DFT results

## Sc4Nb4Sn3Ge (I4mm)
WC results
density of electronic states g(E) within roughly 0.4 eV on either side of the Fermi level: 0.807 states/eV per atom